DFT results

Crystal	Space group	System	Method	Result
copper (Cu)	-	(0001)-oriented film, roughly 10 Å in thickness, outermost Cu sites occupied by Au	GGA-PBEsol	mean distance to the nearest neighbour 2.520 Å
PdPtTe₂ (palladium platinum telluride)	P3̄m1, #164	(112̄0) surface, t_film = 4.2 Å	GGA-PBEsol	mean distance to the nearest neighbour 2.625 Å; distance between the film's outermost nuclei 2.626 Å; shortest distance between two atoms 2.609 Å
HfMoN2	P-6m2	(11-20) surface, 5.9 Å film	GGA-PBEsol	mean distance to the nearest neighbour 2.076 Å; distance between the film's outermost nuclei 4.522 Å; shortest distance between two atoms 2.000 Å
SrPbCuO3	Imm2	(100) surface, 3.5 Å film	GGA-PBEsol	mean distance to the nearest neighbour 2.056 Å; distance between the film's outermost nuclei 2.635 Å; shortest distance between two atoms 1.915 Å